Calculated properties

Compound, System, Theory, Remark, Outward kinetic energy left to the SiH once it has escaped (estimated after a recoil of 9.896 eV) [eV], Outward kinetic energy left to the SiH once it has escaped (estimated after a recoil of 10.44 eV) [eV]
"Si(111), with one H on each top Si atom, then modified (added H: 1.7 per nm²)", "recoil ejection of SiH from the surface, kick along the outward normal to the group SiH as a whole, which has 3 Si-Si bonds to the surface and whose Si lies 1.50 Å below the highest atom, 1.15 nm² cell at 0 K", r2SCAN molecular dynamics, not checked against measurements, 0.29, 0.73